First-principles data

HSE06 ΔSCF on r2SCAN+rVV10 geometries run on (001)-oriented monoclinic HfO2 after surface hydroxylation (7.6 × 10¹⁴ OH/cm² in bridging sites), surface Hf atom (bonded to 6 O, and to O of the adsorbate; 1.1 Å below the adsorbate-free surface's top heavy atom) beside adsorbed atomic O, adsorption density 0.95 nm⁻² (remark: its lab check passed, but had no case like this; less sure for a transition metal in a compound) finished: Hf 4f7/2 BE shift from the substrate signal = 0.14 eV